{"compound": "C4H6N6O3", "space_group": "C2/c", "system": "-1.2% biaxial strain in the (001) plane", "method": "HSE06+D3", "theoretical lowest direct band-gap energy E_dir [eV]": 3.343}
{"compound": "ZrPtO4", "space_group": "I41md", "method": "DFT (r2SCAN)", "orientationally averaged effective hole mass (harmonic average) [mₑ]": 1.589}
{"compound": "CNH6F", "space_group": "R3m", "method": "DD-RSH-CAM", "theoretical VBM–CBM gap [eV]": 11.8}
{"compound": "La12PdAuIn4", "space_group": "P-62m", "system": "-2.25% biaxial strain in the (0001) plane", "method": "DFT (r2SCAN)", "perpendicular strain ε_⊥ along the (0001) normal [%]": 3.678}
{"compound": "PdRu6Sn4", "space_group": "P3m1", "system": "at 6 GPa", "method": "DFT (r2SCAN)", "net spin moment [μ_B/atom]": 0.3}
{"compound": "TiSiC2", "space_group": "P63mc", "method": "DFT (PBEsol)", "V/N [Å^3/atom]": 12}
{"compound": "Ta4CoCu3Al4", "space_group": "Amm2", "method": "DFT (r2SCAN)", "distance from Co to its farthest first-shell neighbor [angstrom]": 2.900}
{"compound": "Mg2TaN3", "space_group": "C2/c", "system": "-0.75% uniaxial strain along [010]", "method": "hybrid DFT (HSE06)", "theoretical VBM–CBM gap [eV]": 2.7}
{"compound": "LaAu4In2", "space_group": "I4/mmm", "method": "N12", "formation energy per atom [eV per atom]": -0.5}
{"compound": "Co2Pd2Ni3", "space_group": "R3m", "method": "SevenNet-l3i5 (machine-learned potential)", "G_VRH [GPa]": 58.80, "aggregate Young's modulus Y (VRH) [GPa]": 160.3, "second-order elastic constant C11 [GPa]": 333.9, "second-order elastic constant C12 [GPa]": 169.0, "second-order elastic constant C13 [GPa]": 94.69, "second-order elastic constant C33 [GPa]": 374.0}
{"compound": "W3Se4STe", "space_group": "Cm", "system": "at 4 GPa", "method": "r2SCAN+D3(BJ)", "distance from Te to its farthest first-shell neighbor [angstrom]": 2.697, "relative change in volume ΔV/V_0 [%]": -6.765}
{"compound": "Cu2AlGaSSe3", "space_group": "P1", "method": "DFT (r2SCAN)", "m_e* [mₑ]": 0.15}
{"compound": "Ni3AuS", "space_group": "Pm-3m", "method": "DFT (PBEsol)", "bulk elastic modulus [GPa]": 161}
{"compound": "Zr2Co3Ni", "space_group": "R-3m", "system": "-0.75% biaxial strain in the (10-10) plane", "method": "hybrid DFT (HSE06)", "density of states within about 0.2 eV of the Fermi energy [states/eV per atom]": 0.796, "total energy per atom referenced to zero strain [meV per atom]": 1.329, "average in-plane stress (σ_xx + σ_yy)/2 (tensile > 0) [GPa]": -2.380}
{"compound": "LuAgOSe", "space_group": "P4/nmm", "method": "SevenNet-l3i5 (machine-learned potential)", "lowest zone-center optical phonon frequency (negative if imaginary) [1/cm]": 12.62}
{"compound": "gadolinium orthogallate", "space_group": "Pm-3m", "system": "on the lattice of LaGaO3", "method": "DFT (PBEsol)", "net spin moment [μ_B/atom]": 1.4}
{"compound": "MoRuIrO6", "space_group": "P-3m1", "system": "at 2 GPa", "method": "hybrid DFT (HSE06)", "largest on-site spin moment [Bohr magnetons]": 1.811}
{"compound": "UAu2", "space_group": "Cmcm", "method": "DFT (PBEsol)", "formation energy per atom [eV per atom]": 0.0}
{"compound": "La2Pd3Au4", "space_group": "Fmmm", "system": "-2% biaxial strain in the (100) plane", "method": "DFT (PBEsol)", "V/N [Å^3/atom]": 19}
{"compound": "Sc4Ru", "space_group": "R-3m", "method": "SevenNet-0 (machine-learned potential)", "formation energy per atom [eV per atom]": -0.3}
{"compound": "carbonyl sulphide", "space_group": "R3m", "method": "DFT (PBEsol)", "remark": "doubtful: it includes the strain energy of another functional's geometry", "formation energy per atom [eV per atom]": -0.4}
{"compound": "MnFe2Ni8", "space_group": "C2/m", "system": "+3.6% uniaxial strain along [100]", "method": "DFT-LDA", "density of states within about 0.4 eV of the Fermi energy [states/eV per atom]": 1.238, "spin polarization ratio near the Fermi energy [%]": -24.54, "largest on-site spin moment [Bohr magnetons]": 2.970}
{"compound": "Cu5Ge", "space_group": "R32", "method": "DFT (r2SCAN)", "length of lattice vector a [angstrom]": 4.455, "lattice parameter c [angstrom]": 12.57, "mass density [g/cm^3]": 8.998, "mean nearest-neighbour distance [angstrom]": 2.565, "d_min(Cu–first shell) [angstrom]": 2.563, "distance from Cu to its farthest first-shell neighbor [angstrom]": 2.577}
{"compound": "MgPd3Cu2", "space_group": "P-3m1", "system": "+4.5% biaxial strain in the (10-10) plane", "method": "DFT-LDA", "theoretical VBM–CBM gap [eV]": 0.0}
{"compound": "CoNiCl6", "space_group": "R-3m", "method": "r2SCAN+rVV10", "remark": "doubtful: it includes the strain energy of another functional's geometry", "total energy with respect to the P-31m-ordered phase [meV per atom]": -0.394}
{"compound": "Ag2GeSTe2", "space_group": "Cmc21", "system": "+1.6% uniaxial strain along [100], other dimensions held", "method": "DFT (PBEsol)", "total energy per atom referenced to zero strain [meV per atom]": 1.378, "tension-positive uniaxial stress [GPa]": 1.091}
{"compound": "CsAsCl6", "space_group": "F-43m", "method": "DFT (r2SCAN)", "formation energy per atom [eV per atom]": -1.1}
{"compound": "Nb2MoReS8", "space_group": "P3m1", "method": "r2SCAN+rVV10", "V/N [Å^3/atom]": 19}
{"compound": "VNi5", "space_group": "C2/m", "method": "DFT-LDA", "density of states within about 0.2 eV of the Fermi energy [states/eV per atom]": 1.026}
{"compound": "HfZrTiSe6", "space_group": "P312", "method": "rev-vdW-DF2", "density of states within about 0.2 eV of the Fermi energy [states/eV per atom]": 0.173}
{"compound": "PtN2O2", "space_group": "R-3m", "system": "+1.2% uniaxial strain along [1-100]", "method": "rev-vdW-DF2", "strong-absorption onset (α = 10 μm⁻¹) [eV]": 2.135, "R(589 nm) [%]": 29.80, "RI at 589 nm": 3.365, "k at 589 nm": 0.348, "RI at 193 nm": 1.468, "k at 193 nm": 0.871}
{"compound": "NiAs-type scandium monotelluride", "method": "PBEsol+SOC", "density of states within about 0.2 eV of the Fermi energy [states/eV per atom]": 0.857}